Calculated properties

Crystal  System  Method  Remark  Result
OH-terminated SiO2(101) (α-cristobalite, single silanols, 4.9 OH nm⁻²)  etch step (*O)3SiCl + HF(g) + H2O(g) → (*O)3SiF + HCl(g) + H2O(g) (HF replacing Cl, with H2O as the proton's relay), 1.63 nm² cell  transition-state theory on HSE06-D3(BJ)//r2SCAN+rVV10  r2SCAN+rVV10 missed its lab check on barriers  log10 of the rate constant in s⁻¹ for passage from the adsorbed state through the TS at 25 °C -7.8; log10 of the rate constant in s⁻¹ for passage from the adsorbed state through the TS at 250 °C 0.3; log10 of the rate constant in s⁻¹ for passage from the adsorbed state through the TS at 600 °C 4.6
bare Si(001)-(2×1) surface with rebonded SB steps  reaction SiHCl3(g) → SiCl3* + H* (dissociative adsorption) at two neighbouring rebonded atoms at a step's foot (bare Si and bare Si), 4.73 nm² cell  transition-state theory on rev-vdW-DF2//r2SCAN+rVV10  r2SCAN+rVV10 missed its lab check on barriers; a structure isn't fully relaxed; its electronic state is in doubt; the steps were kept buckled, though a level form with spins is lower in some methods  common logarithm of the rate constant in s⁻¹ for the adsorbed reactant to cross the barrier at 800 °C 11.8; common logarithm of the rate constant in s⁻¹ for the adsorbed reactant to cross the barrier at 1000 °C 11.8
otherwise clean pseudomorphic Si0.5Ge0.5(001)-2×1 on Si (−2.0% in-plane strain)  reaction BH* → B* + H* (decomposition of an adsorbed fragment; the group's H moves to a surface Si atom that is two bonds from its site) bridging the two atoms of one dimer (Si and Si), 2.36 nm² cell  transition-state theory on r2SCAN+rVV10  this method missed its lab check on barriers; one random arrangement of the alloy  log k (base 10, s⁻¹), 400 °C 1.2; log k (base 10, s⁻¹), 600 °C 3.9; log k (base 10, s⁻¹), 800 °C 5.6; log k (base 10, s⁻¹), 1000 °C 6.8